First-principles data

When Zr2IClBr4 [Amm2] is calculated with r2SCAN+rVV10 (remark: doubtful: it includes the strain energy of another functional's geometry), the excess enthalpy over a mechanical mixture of Cmcm ZrIBr₂ and Cmcm ZrClBr₂ is -3.551 meV/atom.